Computed values

Within PBE, IrAgCuAl9 (space group P4mm) (+0.75% biaxial strain in the (001) plane) (remark: doubtful) is found to have a strain energy of 0.792 meV per atom. Within PET-OMat-S+D3(BJ) (machine-learned potential), trigonal GaInSSe (space group P3m1) (+4.5% (0001) biaxial strain) is found to have a strain energy of 28.24 meV per atom and an average in-plane stress (tensile positive) of 3.701 GPa. A 2D slab of P (elemental phosphorus) (under an in-plane biaxial strain of -1.6%) was studied in SevenNet-l3i5 (machine-learned potential), where its strain energy equals 4.138 meV per atom and its avg. in-plane σ2D (tension > 0) equals -1.153 N/m. Within PBE+D3(BJ), rhombohedral bismuth triselenide (space group R-3m) (-0.8% (0001) biaxial strain) is found to have a strain energy of 0.968 meV per atom and an average in-plane stress (tensile positive) of -0.681 GPa. orthorhombic ordered Sn0.5Ge0.5 (space group Imm2) (uniaxially strained by +3.6% along [010]) was studied in GFN1-xTB (tight binding), where its strain energy equals 6.418 meV per atom and its uniaxial stress (tension positive) equals 1.978 GPa. Au2BiScO4 (space group P-3m1) (-1.5% biaxial strain in the (0001) plane) was studied in r2SCAN, where its strain energy equals 3.332 meV per atom and its average in-plane stress (tensile positive) equals -2.035 GPa. Within SevenNet-l3i5 (machine-learned potential), chalcopyrite zinc germanium diarsenide (+4.5% (001) biaxial strain) is found to have a strain energy of 20.66 meV per atom and an average in-plane stress (tensile positive) of 3.081 GPa. Within rigid-ion Morse (force field), ZrTi3O8 (space group Immm) (-1% biaxial strain in the (001) plane) is found to have a strain energy of 4.082 meV per atom and an average in-plane stress (tensile positive) of -6.020 GPa. rhombohedral ordered GaP0.25As0.75 (space group R3m) (-4.5% uniaxial deformation along [0001], cell otherwise fixed) was studied in GFN1-xTB (tight binding), where its strain energy equals 18.01 meV per atom and its uniaxial stress (tension positive) equals -5.675 GPa. 2H-AgCoO2 (space group P63/mmc) (+1.5% biaxial strain in the (0001) plane) was studied in r2SCAN, where its strain energy equals 5.413 meV per atom and its average in-plane stress (tensile positive) equals 5.163 GPa. Within rev-vdW-DF2, trigonal MoW3S2Se6 (space group P3m1) (uniaxially strained by -2% along [1-100]) is found to have a strain energy of 4.922 meV per atom and a uniaxial stress (tension positive) of -3.940 GPa. Within LDA, hexagonal ordered Ge0.5Si0.5C (space group P-6m2) (+0.75% (0001) biaxial strain) is found to have a strain energy of 3.360 meV per atom and an average in-plane stress (tensile positive) of 5.040 GPa. Within rigid-ion Morse (force field), monoclinic BaTiO3 (barium titanium oxide) (space group Pm) (+0.5% (001) biaxial strain) (remark: doubtful) is found to have a strain energy of 0.407 meV per atom and an average in-plane stress (tensile positive) of 1.024 GPa. Within PBE+D3(BJ), tetragonal ordered Zn0.25Cd0.75Se (space group I-42m) (uniaxially strained by -0.8% along [110]) is found to have a strain energy of 0.139 meV per atom and a uniaxial stress (tension positive) of -0.238 GPa. Within EAM (force field), orthorhombic Al2Ti (space group Cmmm) (-1.2% (001) biaxial strain) is found to have a strain energy of 2.868 meV per atom and an average in-plane stress (tensile positive) of -2.367 GPa. trigonal Sn2CuPt (space group P-3m1) (+1.6% (0001) biaxial strain) was studied in PET-OMAD-S (machine-learned potential), where its strain energy equals 5.125 meV per atom and its average in-plane stress (tensile positive) equals 2.554 GPa.